alpha-cristobalite SiO$_2$ (101) surface carrying 4.9 × 10¹⁴ single silanols/cm², band of the symmetric Si-O stretch of O bonded to two Si (mixed with the motion of the slab's own bonds; skeletal bend at Si bonded to C and three O; one mode per cell) at the reacting site after the step O-H* + SiPh(OMe)3 → O-SiPh(OMe)2* + MeOH, 1.6 nm² surface cell / DFT-PBEsol (remark: such values missed their lab check in r2SCAN+rVV10; the product may have lower forms; less sure, as it couples to atoms that were held) / harmonic wavenumber: 732 1/cm
β-Si$_3$N$_4$(0001) covered with NH$_2$ (6.0 nm⁻²) and NH (6.0 nm⁻²), loss peak (mostly the bend of NH bonded to two Si) in the infrared difference spectrum (after less before, reacting groups only, field normal to the surface, 20 cm-1 line width) of the step N-H* + Hf(OMe)4 → N-Hf(OMe)3* + MeOH, 1.5 nm² surface cell / r²SCAN+rVV10 (remark: such values missed their lab check in r2SCAN+rVV10; the product may have lower forms) / harmonic wavenumber: 1229 1/cm
Si(100)-(2×1):H with one H bonded to each Si of every dimer, band of the antisymmetric Hf-Cl stretch of Cl bonded to Hf (2 modes per cell) at the reacting site after the step Si-H* + HfCl4 → Si-HfCl3* + HCl, 1.2 nm² surface cell / r²SCAN+rVV10 (remark: the product may have lower forms) / intensity-weighted harmonic frequency ΣI_iω_i/ΣI_i: 395 1/cm